At the r²SCAN on r²SCAN+rVV10 geometries level, a surface O atom (bonded to Si, and to Hf of the adsorbate; 0.3 Å below the adsorbate-free surface's top heavy atom) beside the adsorbed product of the step O-Hf(NEtMe)3* + tBuOH → O-Hf(NEtMe)2(OtBu)* + HNEtMe (earlier: Hf(NEtMe)4 binds at O-H and loses NEtMe as HNEtMe) on (101) surface of α-cristobalite SiO2 with a single-silanol density of 4.9 nm⁻² (coverage 0.61 per nm²) (remark: the product may have lower forms) shows an atoms-in-molecules (AIM) charge on O in the ground state of -1.48 e and a Bader charge on core-ionised O, counting the hole's positive charge of -0.84 e. At the r2SCAN meta-GGA level, the Sn_Hf–Al_Hf pair in monoclinic hafnia (space group P21/c, no. 14) (charge -1) shows a Q_O (Bader, single atom at r = 0.7 Å from the defect centre) of -1.40 e, a Q_O (Bader, single atom at r = 2.2 Å from the defect centre) of -1.37 e, a Q_O (Bader, single atom at r = 2.3 Å from the defect centre) of -1.39 e, a Q_O (Bader, single atom at r = 2.4 Å from the defect centre) of -1.33 e, a Q_Hf (Bader, single atom at r = 2.8 Å from the defect centre) of 2.63 e and an O Bader charge averaged over 2 atoms located 2.9 Å from the center of the defect of -1.31 e.